| Compound | Space group | Case | Theory | Remark | Surface energy [J/m2] |
|---|---|---|---|---|---|
| ZrMoSi (100) | Pnma, No. 62 | 13.9 Å thin film | PET-OMat-S (machine-learned potential) | - | 2.64 |
| SnZn<sub>2</sub>Sb<sub>2</sub> (100) | I4cm, No. 108 | 16.6 Å thin film | HISS | doubtful: it includes the strain energy of another functional's geometry | 0.37 |
| PtNi<sub>5</sub> (10-10) | P-3m1, No. 164 | 4.4 Å thin film | PET-OMat-S (machine-learned potential) | - | 2.08 |
| fcc iridium (311) | - | 6.9 Å thin film | r²SCAN | - | 3.11 |
| Li<sub>2</sub>CaAg<sub>2</sub>P<sub>2</sub> (10-11) | R-3m, No. 166 | 3.6 Å thin film | GGA-PBEsol | - | 1.21 |
| FeNi2 | P-62m | (10-10) surface, 11.7 Å film | r²SCAN | doubtful: it includes the strain energy of another functional's geometry | 2.23 |
| FePt<sub>4</sub>Pd<sub>4</sub> (100) | I4/mmm, No. 139 | 8.2 Å thin film | vdW-DF-cx | doubtful: it includes the strain energy of another functional's geometry | 2.59 |
| BaScCuSe<sub>3</sub> (010) | P2<sub>1</sub>/m, No. 11 | 4.0 Å thin film | r²SCAN | - | 0.46 |
| Ta2W | P-3m1 | (10-11) surface, 9.2 Å film | r²SCAN | - | 3.49 |
| ScAgZn2 | Fm-3m | (110) surface, 9.0 Å film | HSE12s | doubtful: it includes the strain energy of another functional's geometry | 1.14 |
| BaUTe<sub>4</sub> (100) | C2/m, No. 12 | 6.1 Å thin film | PBEsol+SOC | - | 0.43 |
| Fe2PdNi6 | C2/m | (001) surface, 21.4 Å film | LDA | doubtful: it includes the strain energy of another functional's geometry | 3.44 |
| KLi2AcBi2 | P-3m1 | (11-20) surface, 9.8 Å film | PET-OMat-S (machine-learned potential) | - | 0.44 |
| Pt<sub>2</sub>NiSi<sub>4</sub> (11-20) | R-3m, No. 166 | 5.7 Å thin film | r²SCAN | - | 1.42 |
| TiMo<sub>4</sub> (0001) | R-3m, No. 166 | 13.6 Å thin film | PET-OMat-S (machine-learned potential) | - | 2.81 |
| NaHgPS<sub>4</sub> (100) | I-4, No. 82 | 6.3 Å thin film | HSE | doubtful: it includes the strain energy of another functional's geometry | 0.11 |
| V<sub>2</sub>RhC (11-20) | R3m, No. 160 | 4.3 Å thin film | GGA-PBEsol | - | 3.15 |
| GaAlAsSb (010) | Pmm2, No. 25 | 18.8 Å thin film | GGA-PBEsol | - | 0.64 |
| Y<sub>5</sub>Bi<sub>4</sub>S (110) | I4/m, No. 87 | 20.4 Å thin film | HSE | doubtful: it includes the strain energy of another functional's geometry | 0.80 |
| Gd2S3-type scandium(III) oxide (100) | - | 5.6 Å thin film | HISS | doubtful: it includes the strain energy of another functional's geometry | 0.84 |
| YCuBi2 | No. 129 | (100) surface plane, 9.0-Å-thick slab | r²SCAN | - | 0.66 |
| TaW<sub>3</sub>Mo<sub>4</sub> (010) | Immm, No. 71 | 4.5 Å thin film | PET-MAD-S 1.6 (machine-learned potential) | - | 3.06 |
| TiNb<sub>2</sub>Si<sub>2</sub> (100) | P4/mbm, No. 127 | 10.0 Å thin film | r²SCAN | - | 2.94 |
| Nb<sub>3</sub>W<sub>4</sub>Mo (110) | P4mm, No. 99 | 11.2 Å thin film | r²SCAN | - | 2.96 |